[HSE06] Na5CuHf3Te3O18 (space group No. 2): calculated band-gap energy = 2.28 eV
[r²SCAN] Sr2PdSe (space group No. 141): bulk modulus B = 40 GPa
[r²SCAN] Ba24In15SbP32 (space group No. 1): volume per atom = 30.5 Å³ per atom
[r²SCAN] ScAg3Hg2 (space group No. 12), (001) surface plane: γ_surf = 0.86 J/m^2
[r²SCAN] Cr3RuO6 (space group No. 5): shear modulus = 113 GPa, tensile modulus = 294 GPa
[r2SCAN+rVV10] BaAc3SbTe3 (space group No. 123): volume per atom = 38.7 Å³ per atom
[r²SCAN] K4Zn5W6O25 (space group No. 146): volume per atom = 16.7 Å³ per atom
[r2SCAN+D4] Ta2MoTe6 (space group C2/m): volume per atom = 27.4 Å³ per atom
[r²SCAN] chromium germanium carbide (space group No. 59): bulk modulus B = 123 GPa [measured: Cr2GeC (MAX 211): bulk modulus = 182 GPa (anvil cell compression)]
[r2SCAN+rVV10] NbW2SeS4Cl (space group No. 160): volume per atom = 18.9 Å³ per atom
[r²SCAN] MgCoGa2 (space group No. 62), (010) surface plane, without spin polarization: γ_surf = 1.32 J/m^2
[r²SCAN] NaGeP (space group No. 186): shear modulus = 31 GPa, tensile modulus = 75 GPa
[r²SCAN] RePtAg (space group No. 166): volume per atom = 15.6 Å³ per atom
[r²SCAN] TiNi6Si (space group No. 225): magnetic moment per atom = 0.00 Bohr magnetons per atom
[r²SCAN] Li3Zn4SbS8 (space group No. 81), (110) surface plane: γ_surf = 0.40 J/m^2
[r²SCAN] Yb2ScTaO6 (space group No. 146): calculated band-gap energy = 0.54 eV